| Crystal | Space group | Functional | Remark | Result |
|---|---|---|---|---|
| Mg3YTe4 | Cmmm | PBEsol | - | formation energy -0.93 eV per atom |
| LiFeBr2I2 | C2 | MACE-MPA-0 (machine-learned potential) | doubtful: it relaxed to a cell whose proportions differ from the given one's by over 8% | formation energy -0.85 eV per atom |
| Nb10Ga7 | P-31m | PET-MAD-S 1.6 (machine-learned potential) | - | bulk modulus 147 GPa |
| Ca2MgO3 | Immm | rigid-ion Morse (force field) | - | volume 12.3 Å³ per atom |